| crystal | system | method | remark | result |
|---|---|---|---|---|
| T-phase (P4mm) BaTiO3 (001) layer between two grounded Fe (001) contacts | abrupt interfaces, bcc Fe metal strained to match a single-domain, TiO2-terminated film of 17 cation planes | RPBE on r2SCAN+rVV10 geometries | the same calculation in r2SCAN+rVV10 missed its lab check; carriers spilled into the film in r2SCAN+rVV10, so barriers and fields reflect a pinned band edge, not the interface; includes any change in the interface's bonding | change in the electron barrier on polarization switching (pointing away from the electrode minus toward it) 0.28 eV |
| shorted thin-film capacitor of wurtzite-structured Al0.67Sc0.33N(0001) with N-terminated TaN(111) as top and bottom electrodes | 8 cation layers thick, ordered alloy with minority cations in zigzag chains, rock-salt TaN strained to match the film, abrupt interfaces, single domain | r2SCAN+rVV10 | this method missed its lab check; the electrode is strained by up to 5.4%; an electrode reconstructed; includes any change in the interface's bonding | change in the electron barrier on polarization switching (pointing away from the electrode minus toward it) 0.04 eV; change in the electron barrier on polarization switching (pointing away from the electrode minus toward it, scaled to a thick film) 0.04 eV; effective screening length 0.002 Å |
| wurtzite Al0.75Sc0.25N(0001) capacitor with short-circuited Cr(111) electrodes | monodomain layer 8 cation planes thick, lower-fraction cation ordered into zigzag chains, abrupt junctions, bcc Cr strained to be commensurate with the layer | r2SCAN+rVV10 | this method missed its lab check; the electrode is strained by up to 7.1%; an electrode reconstructed; sensitive to spin; includes any change in the interface's bonding | change in the electron barrier on polarization switching (pointing away from the electrode minus toward it) -0.07 eV; change in the electron barrier on polarization switching (pointing away from the electrode minus toward it, scaled to a thick film) -0.07 eV; effective screening length -0.003 Å |
| a shorted capacitor of polar (Pca21) Hf0.5Zr0.5O2 (001) between Mo(110) electrodes | 8 cation planes thick, ordered alloy, bcc Mo strained to fit the film, abrupt single-domain model, polarization counted from cubic fluorite, with 1/2 O added for each outermost cation at its top interface, at the bottom electrode | PBEsol with a finer k-mesh on r2SCAN+rVV10 geometries | the same calculation in r2SCAN+rVV10 missed its lab check; includes any change in the interface's bonding | change in the electron barrier on polarization switching (pointing away from the electrode minus toward it) 0.19 eV |
| orthorhombic (Pca2_1) ZrO2(001) ferroelectric capacitor with Ti(0001) electrodes at zero bias | 8 cation layers thick, hcp Ti strained to match the film, abrupt interfaces, single domain, polarization relative to cubic fluorite | LDA on r2SCAN+rVV10 geometries | the same calculation in r2SCAN+rVV10 missed its lab check; includes any change in the interface's bonding | change in the electron barrier on polarization switching (pointing away from the electrode minus toward it) 0.05 eV |
| (001)-oriented polar orthorhombic ZrO2 (space group Pca2_1) between short-circuited nitrogen-terminated MoN(0001) electrodes | 8-cation-layer monodomain film, abrupt interfaces, NiAs-type MoN electrodes strained to match, cubic fluorite as the polarization reference | RPBE on r2SCAN+rVV10 geometries | the same calculation in r2SCAN+rVV10 missed its lab check; the electrode is strained by up to 7.6%; an electrode reconstructed; includes any change in the interface's bonding | change in the electron barrier on polarization switching (pointing away from the electrode minus toward it) -1.37 eV |
| T-phase (P4mm) PbTiO3 (001) layer between two grounded Pt (001) contacts | 17 cation planes thick, ending in TiO2, fcc Pt strained to fit the film, abrupt single-domain model, with Sn in place of all the outermost cations at its top interface, at the top electrode | PBEsol on r2SCAN+rVV10 geometries | the same calculation in r2SCAN+rVV10 missed its lab check; carriers spilled into the film in r2SCAN+rVV10, so barriers and fields reflect a pinned band edge, not the interface; includes any change in the interface's bonding | change in the electron barrier on polarization switching (pointing away from the electrode minus toward it) -1.48 eV |
| tetragonal PbZr0.5Ti0.5O3(001) film (space group P4mm) between two short-circuited VO2-terminated SrVO3(001) electrodes | 17 cation planes thick, ending in PbO, ordered alloy, cubic perovskite SrVO3 strained to fit the film, abrupt single-domain model | RPBE on r2SCAN+rVV10 geometries | the same calculation in r2SCAN+rVV10 missed its lab check; sensitive to spin; a band edge is near the Fermi level in r2SCAN+rVV10, so carriers may spill into the film; includes any change in the interface's bonding | change in the electron barrier on polarization switching (pointing away from the electrode minus toward it) 1.12 eV |
| T-phase (P4mm) BaTiO3 (001) layer between two grounded Ir (001) contacts | 17 cation planes thick, ending in BaO, fcc Ir strained to fit the film, abrupt single-domain model | RPBE on r2SCAN+rVV10 geometries | the same calculation in r2SCAN+rVV10 missed its lab check; carriers spilled into the film in r2SCAN+rVV10, so barriers and fields reflect a pinned band edge, not the interface; includes any change in the interface's bonding | change in the electron barrier on polarization switching (pointing away from the electrode minus toward it) -0.92 eV |
| tetragonal PbTiO3(001) film (space group P4mm) between two short-circuited SrO-terminated SrRuO3(001) electrodes | 17 cation planes thick, ending in TiO2, cubic perovskite SrRuO3 strained to fit the film, abrupt single-domain model, with Hf in place of all the outermost cations at its top interface, at the top electrode | r2SCAN+rVV10 | this method missed its lab check; sensitive to spin; a band edge is near the Fermi level in r2SCAN+rVV10, so carriers may spill into the film; carriers spilled into the film in r2SCAN+rVV10, so barriers and fields reflect a pinned band edge, not the interface; includes any change in the interface's bonding | change in the electron barrier on polarization switching (pointing away from the electrode minus toward it) 0.85 eV; change in the electron barrier on polarization switching (pointing away from the electrode minus toward it, scaled to a thick film) 1.31 eV; effective screening length 0.063 Å |
| orthorhombic (Pca2_1) Hf0.5Zr0.5O2(001) ferroelectric capacitor with Al(111) electrodes at zero bias | 8 cation layers thick, ordered alloy, fcc Al strained to match the film, abrupt interfaces, single domain, polarization relative to cubic fluorite | r2SCAN+rVV10 | this method missed its lab check; the electrode is strained by up to 6.9%; includes any change in the interface's bonding | change in the electron barrier on polarization switching (pointing away from the electrode minus toward it) -0.02 eV; change in the electron barrier on polarization switching (pointing away from the electrode minus toward it, scaled to a thick film) -0.02 eV; effective screening length -0.002 Å |
| T-phase (P4mm) KNbO3 (001) layer between two grounded Au (001) contacts | 17 cation planes thick, ending in NbO2, fcc Au strained to fit the film, abrupt single-domain model | RPBE on r2SCAN+rVV10 geometries | the same calculation in r2SCAN+rVV10 missed its lab check; sensitive to the k-mesh; carriers spilled into the film in r2SCAN+rVV10, so barriers and fields reflect a pinned band edge, not the interface; includes any change in the interface's bonding | change in the electron barrier on polarization switching (pointing away from the electrode minus toward it) 0.03 eV |
| shorted thin-film capacitor of wurtzite-structured GaN(0001) with Ta-terminated TaC(111) as top and bottom electrodes | thickness 8 cation planes, NaCl-type TaC strained to the film, monodomain | r2SCAN+rVV10 | this method missed its lab check; an interface reacted; a band edge is near the Fermi level in r2SCAN+rVV10, so carriers may spill into the film; includes any change in the interface's bonding | change in the electron barrier on polarization switching (pointing away from the electrode minus toward it) 0.31 eV; change in the electron barrier on polarization switching (pointing away from the electrode minus toward it, scaled to a thick film) 0.31 eV; effective screening length 0.010 Å |
| (001)-oriented polar orthorhombic HfO2 (space group Pca2_1) between short-circuited boron-terminated ZrB2(0001) electrodes | 8-cation-layer monodomain film, abrupt interfaces, AlB2-type ZrB2 electrodes strained to match, cubic fluorite as the polarization reference | TASK on r2SCAN+rVV10 geometries | the same calculation in r2SCAN+rVV10 missed its lab check; includes any change in the interface's bonding | change in the electron barrier on polarization switching (pointing away from the electrode minus toward it) -0.83 eV |
| short-circuited capacitor of tetragonal P4mm BaTiO3(001) with VN(001) electrodes | 17 cation planes thick, ending in TiO2, rock-salt VN strained to fit the film, abrupt single-domain model | RPBE on r2SCAN+rVV10 geometries | the same calculation in r2SCAN+rVV10 missed its lab check; carriers spilled into the film in r2SCAN+rVV10, so barriers and fields reflect a pinned band edge, not the interface; includes any change in the interface's bonding | change in the electron barrier on polarization switching (pointing away from the electrode minus toward it) 0.10 eV |
| a shorted capacitor of polar (Pca21) Hf0.5Zr0.5O2 (001) between LaO-ended LaNiO3(001) electrodes | 8 cation planes thick, ordered alloy, cubic perovskite LaNiO3 strained to fit the film, abrupt single-domain model, polarization counted from cubic fluorite | r2SCAN+rVV10 | this method missed its lab check; the electrode is strained by up to 6.2%; an electrode reconstructed; includes any change in the interface's bonding | change in the electron barrier on polarization switching (pointing away from the electrode minus toward it) 0.33 eV; change in the electron barrier on polarization switching (pointing away from the electrode minus toward it, scaled to a thick film) 0.35 eV; effective screening length 0.028 Å |